HSE06 hybrid DFT run on zinc-blende GaAs (F-43m), Ta on Ga's site, charge +1, spin 1/2, about D2d symmetry, nucleus: As with 4 Ga at 2.45 to 2.46 Å, 4.73 Å from the atom with the most spin, mean of 4 alike (remark: the isotropic part lacks core polarization; in a test radical the isotropic part was over 25% off the all-electron value) finished: smallest-magnitude principal value of the ⁷⁵As hyperfine tensor = 1.91 MHz, principal HFCC A(⁷⁵As), intermediate in magnitude = -2.00 MHz, ⁷⁵As principal hyperfine coupling constant of largest magnitude = -2.72 MHz